Calculated properties

With DFT-HSE06, we obtain for monoclinic CuBi₂F₈ (C2/m, no. 12) (remark: without LO-TO splitting) a top zone-centre optical mode of 546 1/cm.

With HISS, we obtain for orthorhombic CaMg₂La (Immm, no. 71) a DOS within ~0.4 eV of E_F of 0.655 states/eV per atom.

With DFT-HSE06, we obtain for tetragonal HfTe (I4₁md, no. 109) a mean atomic volume of 23.0 A^3/atom.

With DFT-r2SCAN, we obtain for Ag2HgSnSe4 (I-42m) a highest zone-center phonon frequency of the computed cell of 225.5 1/cm.